First-principles data

Q: What does ωB97M-V/SMD//B3LYP-D4 with no outer waters give for [BiCl(H<sub>2</sub>O)<sub>7</sub>]2+ in water (triangular dodecahedron, spin multiplicity 1)?
A: The q<sub>IAO</sub>(Bi) is 1.72 e, the IAO charge on the Cl ligand is -0.59 e, the average IAO charge per water ligand is 0.13 e and the q<sub>IAO</sub>(most positive H) is 0.434 e.

Task: estimate the ωB97M-V/SMD//B3LYP-D4 with no outer waters result for the aqueous [Bi(C<sub>2</sub>H<sub>5</sub>O<sub>7</sub>P<sub>2</sub>)(OH)(H<sub>2</sub>O)<sub>4</sub>]⁻ ion (distorted pentagonal bipyramidal, singlet, ligand bound by 2 phosphoryl O, protonated at alcohol O and phosphoryl O; ligand, in any protonation state: 1-hydroxyethane-1,1-diphosphonate).
Answer: q<sub>IAO</sub>(Bi) 1.72 e, intrinsic atomic orbital charge on the 1-hydroxyethane-1,1-diphosphonate ligand -2.33 e, hydroxo ligand charge q(OH) from IAO population analysis -0.61 e, average IAO charge per water ligand 0.05 e and q<sub>IAO</sub>(most positive H) 0.425 e